| compound | space group | system | theory | remark | result |
|---|---|---|---|---|---|
| Cd1 Se4 Te1 Zn4 | I$\bar{4}$m2, tetragonal | - | PET-OMAD-S (machine-learned potential) | - | volume 24.6 Å³ per atom |
| (110)-oriented Ag1 In1 La1 Sr1 surface | F$\bar{4}$3m, cubic | film 11.0 angstroms in thickness | hybrid DFT (HSE06) | - | calculated band gap 0.00 eV |
| Al2 Ge2 O7 | C2/c, monoclinic | - | WC | - | calculated band gap 3.64 eV |
| Ca1 Mg1 Sn6 | P4/mmm, tetragonal | Ca-site Hf, on 1 of 4 sublattice sites | hybrid DFT (HSE06) | - | substitution energy 1.15 eV |
| H16 Mg7 Ti1 | Fm$\bar{3}$m, cubic | neutral vacant Mg site (site 2 of 2), simulation box of 24 atoms | DFT (r2SCAN) | doubtful | spin polarisation near the Fermi level 50.04 % |
| Sc2CoSiGe | C2/m | (010) surface, 7.8 Å film | hybrid DFT (HSE06) | doubtful: it includes the strain energy of another functional's geometry | surface energy 2.11 J/m² |
| CoRh3Sb8 | P1 | - | DFT (r2SCAN) | - | density 8.578 g/cm³; mean distance to the nearest neighbour 2.583 Å; lattice constant a 6.550 Å; lattice constant b 6.622 Å; lattice constant c 6.687 Å; mean distance from Rh to its 6 nearest neighbours 2.641 Å |
| (11$\bar{2}$0)-oriented Cd2 Mg1 Se5 Zn2 surface | R3m, rhombohedral | film 8.3 angstroms in thickness | HSE03 | - | calculated band gap 2.46 eV |
| La1 Mn2 N1 Si1 | Cmcm, orthorhombic | Mn-site Bi, on 1 of 12 sublattice sites | DFT (r2SCAN) | not the ground state; doubtful: it includes the strain energy of another functional's geometry | substitution energy 2.03 eV |
| (110)-oriented Ni1 O4 V1 surface | C2/c, monoclinic | film 13.6 angstroms in thickness | EV93 | - | largest spin moment on one atom 1.407 μB |
| BeO | P42/mnm | Rh substituting for Be, 1 in 16 | WC | doubtful: it includes the strain energy of another functional's geometry | substitution energy 8.91 eV |
| In3Sb2 | P-3m1 | (10-10) surface, 17.0 Å film | vdW-DF-cx | - | work function 4.22 eV |